## Y₂Sc₃Al₂N₇ in R3m, +1% biaxial strain in the (0001) plane
PBEsol results
volume per atom: 11.4 Å^3/atom

## Ba₂SrTi₃O₉ in Cmmm, -2.25% uniaxial strain along [001]
PBE results
maximum distance from Ti to its first-shell neighbors: 2.031 Å
⟨ε_⊥⟩: 0.606 %

## Ti₁₂In₂TlSn in P6̄m2, +0.75% uniaxial strain along [0001]
PBE results
remark: doubtful: it includes the strain energy of another functional's geometry
energy relative to the unstrained structure: -1.614 meV per atom

## Ca₂AuGe in Amm2
PET-OMat-S (machine-learned potential) results
modulus of rigidity (Hill average): 23.94 GPa
Young's modulus E in the Hill approximation: 60.79 GPa
ν (Hill average): 0.270
longitudinal wave velocity of the polycrystalline aggregate: 3.626 km/s
speed of sound (shear waves, polycrystal): 2.036 km/s
elastic-constant Debye temperature T_D: 230.2 K

## MnFePt6 in P4/mmm
CHGNet 0.3.0 (machine-learned potential) results
volume per atom: 15.0 Å^3/atom

## InGa₂AlO₆ in R3
PBE results
calculated energy band gap: 2.70 eV

## TiSi2O6 in C222, -2.4% biaxial strain in the (100) plane
rigid-ion Morse (force field) results
volume per atom: 15.1 Å^3/atom

## TiSiC₂ in Cm, -1.6% biaxial strain in the (001) plane
PBE results
maximum distance from C to its first-shell neighbors: 2.057 Å
strain perpendicular to the (001) plane: 1.243 %

## SiGe in Ama2, +2% uniaxial strain along [010], other dimensions held
PBE results
energy relative to the unstrained structure: 3.769 meV per atom
σ (uniaxial, tension positive): 2.515 GPa

## Mg₂CdZnO₄ in C2/m, +2% biaxial strain in the (100) plane
CHGNet 0.3.0 (machine-learned potential) results
energy relative to the unstrained structure: 4.393 meV per atom
half-trace of the in-plane stress tensor (compression negative): 3.375 GPa

## beta-InSe in P63/mmc
rev-vdW-DF2 results
modulus of rigidity (Hill average): 13.47 GPa
Young's modulus E in the Hill approximation: 34.43 GPa
single-crystal elastic constant C11: 60.66 GPa
single-crystal elastic constant C12: 19.67 GPa
single-crystal elastic constant C13: 11.47 GPa

## HfZrN2 in P4/mmm
MACE-MPA-0 (machine-learned potential) results
lowest zone-centre optic mode frequency (negative when imaginary): 113.8 cm^-1